According to DFT-LDA, cubic GaAuLi₂ (F4̄3m) has a calculated bandgap of 0.00 eV.
At the HSE level, tetragonal Fe₂Sr₂OS₂Cl₂ (I4/mmm) (ε = +2% along [001], all other strain components zero) (remark: doubtful) shows a calculated bandgap of 1.94 eV.
At the r²SCAN level, cubic Zr₃ScO (Pm3̄m) shows a calculated bandgap of 0.00 eV.
According to HSE12+SOC, ZnHgGe2O6 (R3) has a calculated bandgap of 3.05 eV.
According to optB86b-vdW, orthorhombic PbAg₂STe₂ (Cmc2₁) has a calculated bandgap of 0.00 eV.
At the GAM level, RbGaH4 (F-43m) (on the lattice of CsGaH4) shows a calculated bandgap of 4.51 eV.
At the HSE level, orthorhombic Ga₄AsSb₃ (Pmm2) (cell parameters taken from In₄AsSb₃) shows a calculated bandgap of 0.00 eV. Measurements on unstrained GaAs0.25Sb0.75 (alloy, F-43m) find a band gap of 0.68 eV (polycrystal, 300 K, optical).
At the HSE level, cubic SnGaAu (F4̄3m) shows a calculated bandgap of 0.00 eV.
According to SCAN, tetragonal YGe₂TaO₈ (I4̄m2) (cell parameters taken from ScGe₂TaO₈) has a calculated bandgap of 4.21 eV.
At the HSE level, cubic SnSr₂ (Fm3̄m) shows a calculated bandgap of 0.92 eV.
At the HSE level, hexagonal TlLaSSe (P6̄m2) (cell parameters taken from YTlSSe) shows a calculated bandgap of 1.97 eV.
At the optB86b-vdW level, monoclinic Ag₄Ca₂Ba₂As₃P (Cm) shows a calculated bandgap of 0.00 eV.
At the r²SCAN level, rhombohedral SnLa₂SrO₆ (R3) (cell parameters taken from CaLa₂SnO₆) shows a calculated bandgap of 4.62 eV.
At the GGA-PBEsol level, orthorhombic InSc₃Hf₅ (Fmm2) shows a calculated bandgap of 0.00 eV.
At the GGA-PBEsol level, monoclinic Mg₂Ge₂AsP₃ (C2) shows a calculated bandgap of 1.24 eV.
According to r²SCAN+rVV10, orthorhombic Hg₄MgSeTe₄ (Imm2) (external pressure of 4 GPa) has a calculated bandgap of 0.16 eV.
According to HSE, trigonal GaSiCN (P3m1) has a calculated bandgap of 4.13 eV.
According to DFT-LDA, rhombohedral Au₂NiIr₂ (R3̄m) (cell parameters taken from Ir₂Cu₂Ni) has a calculated bandgap of 0.00 eV.
At the r²SCAN+rVV10 level, VCr2Co6Al3 (Immm) shows a calculated bandgap of 0.00 eV.
At the HSE level, tetragonal Cs₂Sr₂AsBi (P4mm) shows a calculated bandgap of 1.45 eV.
According to HSE03, NbMoGe4 (C2/m) has a calculated bandgap of 0.00 eV.
At the evGW@r²SCAN level, orthorhombic H₂HgNCl (Pmma) (uniaxially strained by -0.5% along [010]) shows a calculated bandgap of 5.47 eV.
According to HSE, orthorhombic Bi₂WO₆ (BWO) (Aea2) (external pressure of 2 GPa) has a calculated bandgap of 3.13 eV.
At the GGA-PBEsol level, orthorhombic GaMg₂Si (Amm2) (ε = -2.25% along [100], all other strain components zero) shows a calculated bandgap of 0.00 eV.
According to HISS, hexagonal VZrHfN₃ (P6̄m2) has a calculated bandgap of 0.00 eV.
According to ωB97X, LiLa2CuO2Se2 (P-4m2) has a calculated bandgap of 7.93 eV.
According to LDA (VWN), HfPdNiCu (Pmmm) has a calculated bandgap of 0.00 eV.
At the HSEsol level, tetragonal LiCaSr (P4/nmm) shows a calculated bandgap of 0.00 eV.
According to PBEsol+DMFT, orthorhombic Ga₂Co₃Ge₂ (Immm) has a calculated bandgap of 0.00 eV.
According to TM, rhombohedral CaZrO₃ (calcium zirconium oxide) (R3̄c) has a calculated bandgap of 3.88 eV.
At the HSE level, monoclinic YLaRbKTe₄ (P2/m) shows a calculated bandgap of 2.12 eV.
At the HSE level, monoclinic CdZnHgSe₃ (Cc) (uniaxially strained by +2% along [010]) shows a calculated bandgap of 1.03 eV.